Computed values

Q: What does PBEsol in Quantum ESPRESSO on r²SCAN+rVV10 geometries give for a free-standing (011) film of 7 cation layers cut from monoclinic (P21/c) Hf0.5Zr0.5O2 (Hf and Zr in alternate planes, bare) (remark: not checked against measurements)?
A: The E$_{surf}$ (mean of both faces) is 1.70 J m-2.